Calculated properties

Formula; System; Method; Remark; Result
Ru(CH2C(CH)CH2)(CO)3 adsorbed on Al/Ru-terminated RuAl(110); -; rev-vdW-DF2; a ligand is bound by another atom than usual; "net Bader charge on the adsorbate -2.67 e; work function change on adsorption (one adsorbate per 1.77 nm²) 0.04 eV; highest harmonic wavenumber of the adsorbate 3091 cm-1"
gaseous InCl2(Me-amd); name: dichloro(N,N'-dimethylacetamidinato)indium; G0W0@ωB97X-D3(BJ)//ωB97X-D3(BJ); not checked against measurements; "binding energy of occupied level 8 (counted from the highest, with levels of like energy grouped) 14.4 eV; binding energy of occupied level 9 (counted from the highest, with levels of like energy grouped) 14.7 eV; binding energy of occupied level 10 (counted from the highest, with levels of like energy grouped) 15.0 eV; binding energy of occupied level 11 (counted from the highest, with levels of like energy grouped) 15.4 eV; binding energy of occupied level 12 (counted from the highest, with levels of like energy grouped) 16.3 eV; binding energy of occupied level 13 (counted from the highest, with levels of like energy grouped) 17.0 eV"
4H-carborundum; Mg–B defect pair (Mg_{Si}–B_{Si}), 4H polytype, charge 0, spin 3/2, on the quasi-cubic site of Si and the quasi-cubic site of Si, about C1 symmetry, nucleus: C with 3 Si at 1.85 to 1.87 Å and 1 Mg at 2.15 Å, 3.63 Å from the atom with the most spin; PBEsol on HSE06 geometries; the ground state is unsure; "isotropic ¹³C hyperfine coupling a 6.50 MHz; axial ¹³C hyperfine coupling b (A∥ = a + 2b) 8.31 MHz; net spin on the atom (in its Voronoi cell) 0.283 electrons"
amorphous In-Zn oxide (In:Zn = 5:1); O atom (bonded to 3 In at 2.07 Å), defect-free, quenched sample 4; LAK on r2SCAN geometries; "such values missed their lab check; a learned potential made the glass"; quadrupole coupling C_Q of ¹⁷O 5.38 MHz